the CoNbHfSi₂ (010) surface in C2/m (3.8 Å slab) was studied in r2SCAN+rVV10, where its density of states within about 0.2 eV of the Fermi energy equals 0.859 states/eV per atom. Within EAM (force field), the AgAuZr₂ (100) surface in I4/mmm (4.2 Å slab) is found to have a γ_surf of 1.36 J/m2. The (100) surface of Cs2AgCuBr6 in I4/mmm (11.1 Å film) was studied in HSE, where its ionisation energy equals 6.76 eV. An arsenic substitutional on selenium (As_Se) (site 1 of 3) in Cd₃Mg₂Se₅ in I-4m2 (1 in every 25 substituted) was studied in HSE, where its calculated widest gap in the density of states around EF equals 1.904 eV and its calculated E_LUMO − E_HOMO equals 0.000 eV. Within HSE12s, Sr₂BaTe₂S in C2/c is found to have a hole effective mass (harmonic mean over directions) of 0.427 m0, a VRH shear modulus G of 22.89 GPa, a modulus of elasticity (Hill average) of 56.88 GPa, a maximum zone-centre phonon frequency ω_max of the modelled cell of 211.3 cm-1, a mixing energy relative to BaSr₂S₃ and BaSr₂Te₃ in the C2/c structure of 45.03 meV/atom and a Poisson's ratio νH in the Hill approximation of 0.243. The neutral copper interstitial (Cuᵢ) in Sn₂Si₅CGe₆ in P1 (28-site supercell) was studied in M11 (remark: doubtful), where its net spin magnetisation per cell equals 0.500 μB and its largest atomic spin magnetic moment equals 0.158 μB. the Bi₃LiO₄At₂ (110) surface in Amm2 (4.0 Å slab) was studied in r2SCAN+D3(BJ), where its calculated minimum direct band gap equals 2.308 eV. A 2D sheet of TiZr₃S₄Se₄ was studied in HSE03 (remark: doubtful), where its electron affinity equals 5.21 eV. the AgTeI (100) surface in C2/m (10.9 Å slab) was studied in HISS+SOC (remark: doubtful: it includes the strain energy of another functional's geometry), where its γ_surf equals 0.06 J/m2. Nb₄Sc₃LuSi₄ in I4mm was studied in HSE03 (remark: doubtful: it includes the strain energy of another functional's geometry), where its mixing energy relative to ScNbSi and LuNbSi in the P4/nmm structure equals 4.367 meV/atom. the Ga₂SbS₄ (100) surface in I4/m (7.2 Å slab) was studied in r²SCAN, where its electron work function equals 5.62 eV. Within HSE12s, a zirconium substitutional on barium (Zr_Ba) (site 2 of 2) in Cu₄Ba₃P₄ in P-3m1 (1 in every 9 substituted) is found to have a density of states within about 0.4 eV of the Fermi energy of 0.286 states/eV per atom. Pb₃SnZn₂Rh₈Fe₂ in I4/mmm was studied in HSE, where its calculated band gap equals 0.00 eV. Within r²SCAN, a cobalt substitutional on platinum (Co_Pt) in PdPt₂ in I4/mmm (1 in every 18 substituted) (remark: doubtful) is found to have a net spin magnetisation per cell of 6.44 μB. A neutral cadmium monovacancy (V_Cd) in Zn₅CdMg₂O₈ in P3m1 (64-site supercell) was studied in GGA-PBEsol (remark: doubtful: the moment doesn't fit the electron count, so bands are partly filled on this k-mesh), where its net spin magnetisation per cell equals 1.625 μB and its largest atomic spin magnetic moment equals 0.473 μB. Within r²SCAN, WTa₆Zr in Pm-3 is found to have a density of states within about 0.4 eV of the Fermi energy of 0.975 states/eV per atom.